Simulation summary

rhombohedral NaAgBr2 (space group R-3m, #166) / GGA-PBE / E_f: -0.9 eV per atom
Ni3Fe3Se5S3 (space group Cm) / r²SCAN / E_f: -0.4 eV per atom
tetragonal Mg3UN4 (space group I4/mmm, #139) / r²SCAN / E_f: -1.3 eV per atom
rhombohedral YCuS2 (space group R-3m, #166) / r²SCAN+rVV10 / E_f: -1.5 eV per atom
hexagonal Co5Ni3 (space group P63/mmc, #194) / r²SCAN / E_f: 0.0 eV per atom
Y3Pt5Al6 (space group C2/m) / r²SCAN / E_f: -1.2 eV per atom
Li3Ni3In2 (space group I-42d) / r²SCAN / E_f: -0.2 eV per atom
Cu3ScS3 (space group R-3) / r²SCAN / E_f: -0.9 eV per atom
orthorhombic Co2BeB2 (space group Immm, #71) / GGA-PBE / E_f: -0.4 eV per atom
MoPt (space group Pmma) / GGA-PBE / E_f: -0.3 eV per atom
LiBeB3N4 (space group Cm) / r²SCANh / E_f: -1.2 eV per atom
Hf2ZrO6 (space group P42/mnm) / GGA-PBE / E_f: -3.4 eV per atom
cubic TaRuAs (space group F-43m, #216) / GGA-PBE / E_f: -0.4 eV per atom
monoclinic Cr3V2O10 (space group C2/m, #12) / r²SCAN+U / E_f: -2.3 eV per atom
orthorhombic LiCaAs (space group Pnma, #62) / r²SCAN+rVV10 / E_f: -1.2 eV per atom
TiRe2Os (space group Cmcm) / r²SCAN / E_f: -0.1 eV per atom
monoclinic Ba2Hg3O4I2 (space group C2/m, #12) / LDA / E_f: -1.4 eV per atom
Ta3Sn (space group Pm-3n) / r²SCAN / E_f: -0.1 eV per atom
PdPt4Ga2Al (space group Pbam) / GGA-PBE / E_f: -0.7 eV per atom
orthorhombic Na2CdSe2 (space group Pbcn, #60) / r²SCAN+rVV10 / E_f: -1.0 eV per atom
Fe5CoP2 (space group C2) / r²SCAN / E_f: -0.3 eV per atom
tetragonal Sr2FeSnO6 (space group I4/m, #87) / r²SCAN+U / E_f: -2.4 eV per atom
orthorhombic CrSi2 (chromium disilicide) (space group Fddd, #70) / GGA-PBE / E_f: -0.3 eV per atom [observed: CrSi2 (P6222): formation enthalpy -80 kJ/mol (298 K)]
NiO (space group Fm-3m) / r²SCAN+U / E_f: -1.2 eV per atom [observed: formation enthalpy -239.7 kJ/mol, or -1.242 eV/atom (298.15 K)]